{"formula": "MeCN adsorbed on bare Cu(111)", "case": "adsorbed as the whole molecule, 1.14 per square nanometre", "xc": "r2SCAN+rVV10", "shortest bond from adsorbate N to surface Cu [Å]": 1.98, "largest C-C bond length change, adsorbed minus free molecule [Å]": -0.009, "largest change in d(C–H) from the free to the adsorbed molecule [Å]": 0.004, "largest change in d(C–N) from the free to the adsorbed molecule [Å]": 0.003}